Calculated properties

formula & case & method & remark & log₁₀[p$_{vap}$(25 °C)/Pa] & log₁₀[p$_{vap}$(125 °C)/Pa] & log₁₀[p$_{vap}$(175 °C)/Pa] & log₁₀[p$_{vap}$(225 °C)/Pa] & T$_{subl}$ at p$_{sat}$ = 1 Torr [K] \\
\hline
solid Sn(C7H11N2)2 (C7H11N2 has SMILES CN(C)Cc1ccc[n-]1) & 4 formula units per primitive cell of the P21/c molecular crystal & r2SCAN-D4//rev-vdW-DF2 & the same calculation in rev-vdW-DF2 missed its lab check on differences between like compounds; melting and decomposition are ignored; this method overstates metal-organics' vapor pressures, on average over tenfold & -4.1 & 1.1 & 2.7 & 4.1 & 428 \\